| Formula | Space group | Method | Formation energy from the elements [eV atom⁻¹] |
|---|---|---|---|
| Bi2IrO6 | P4_2/mnm, tetragonal | DFT (r2SCAN) | -1.01 |
| Mn3Ge5 | P-4n2, tetragonal | DFT (r2SCAN) | 0.04 |